First-principles data

1. copper (Fm-3m), Ir diffusion by exchange with a vacancy, occupying the Cu lattice site, associated with a missing Cu atom: RPBE on r2SCAN geometries (remark: not checked against measurements) activation energy for migration in three dimensions 1.40 eV, highest saddle-point energy for solute jumps, relative to the most stable solute–vacancy pair 1.40 eV, binding energy of the solute–vacancy pair (positive values mean binding) 0.04 eV